Simulation summary

PBEsol gives L11 CuPt in R-3m, no. 166 a basal-plane ρλ of 6.553 10⁻¹⁶ Ω m² and a c-axis resistivity–mean free path product of 14.48 10⁻¹⁶ Ω m².
PBEsol predicts that rock-salt tin arsenide in Fm-3m, no. 225 (+2% uniaxial deformation along [001]) has a basal-plane ρλ of 9.265 10⁻¹⁶ Ω m², a c-axis resistivity–mean free path product of 9.385 10⁻¹⁶ Ω m², a strain-induced change in total energy of 4.204 meV atom⁻¹ and a uniaxial normal stress (compression negative) of 2.890 GPa.
r²SCAN gives fcc La in Fm-3m (-2% biaxial strain in the (001) plane) a basal-plane ρλ of 7.904 10⁻¹⁶ Ω m², a c-axis resistivity–mean free path product of 7.439 10⁻¹⁶ Ω m², a strain-induced change in total energy of 2.774 meV atom⁻¹ and a mean in-plane stress (negative in compression) of -0.659 GPa.
LDA gives Ag (elemental silver) (-1.5% isotropic strain within the (001) plane) a basal-plane ρλ of 8.232 10⁻¹⁶ Ω m², a c-axis resistivity–mean free path product of 8.154 10⁻¹⁶ Ω m², a strain-induced change in total energy of 2.147 meV atom⁻¹ and a mean in-plane stress (negative in compression) of -1.554 GPa.
PBEsol gives Au2Na in P6/mmm, no. 191 a basal-plane ρλ of 13.51 10⁻¹⁶ Ω m² and a c-axis resistivity–mean free path product of 9.091 10⁻¹⁶ Ω m².
AM05 predicts that alpha-Ti in P63/mmc (+0.8% biaxial strain in the (0001) plane) has a basal-plane ρλ of 11.99 10⁻¹⁶ Ω m², a c-axis resistivity–mean free path product of 10.14 10⁻¹⁶ Ω m², a strain-induced change in total energy of 1.194 meV atom⁻¹ and a mean in-plane stress (negative in compression) of 1.565 GPa.
r²SCAN predicts that NbMoCSi in P3m1 has a basal-plane ρλ of 12.78 10⁻¹⁶ Ω m² and a c-axis resistivity–mean free path product of 11.71 10⁻¹⁶ Ω m².
PBE+rVV10L predicts that NbC (niobium(IV) carbide) in P-6m2, no. 187 has a basal-plane ρλ of 6.596 10⁻¹⁶ Ω m² and a c-axis resistivity–mean free path product of 8.321 10⁻¹⁶ Ω m².